Computed values

bare ruthenium(0001) versus amorphous Ta₂O₅, OH coverage 4.7 nm⁻², initial uptake of tricarbonyl(trimethylenemethane)ruthenium after the inhibitor bis(dimethylamino)dimethylsilane (100 Pa; a layer with a one-molecule gap in each cell wherever it stays), 10 Pa precursor partial pressure | transition-state theory on rev-vdW-DF2//r2SCAN+rVV10 (no better than guessing on published processes) (remark: this method missed its lab check on sticking probabilities; first steps on ideal surfaces, not a film's selectivity; one patch of a glass that a learned potential made; the limits are for a further step that takes 1 s or no time; the slab has a lower form; this approach missed its lab check on selectivity; uptake on Ru(0001) may be too high) | lower limit of log10 of the uptake-rate ratio Ru(0001)/Ta₂O₅ at 150 °C: 13.0 | upper limit of the log10 uptake-rate ratio Ru(0001)/Ta₂O₅ at 150 °C: 19.4